Calculated properties

| crystal | system | functional | stretched B-O bond length in the TS geometry (bond breaking) [Å] | ν‡ (magnitude of the imaginary frequency, fixed slab) [cm^-1] | q_ads(TS), net Bader charge [e] | ZPE correction to Ea,fwd [eV] |
|---|---|---|---|---|---|---|
| ligand dissociation step on Ir(111) (BHOC(CF3)(CHC(CF3)(O))* → hfac* + BH*) | hfac: hexafluoroacetylacetonate | rev-vdW-DF2 | 2.10 | 212 | -0.77 | -0.10 |
| the reaction BOC(CH3)(CHC(CH3)(O))* → acac* + B* on Ru(10-15) | acac: acetylacetonate | rev-vdW-DF2 | 1.94 | 215 | -0.70 | -0.05 |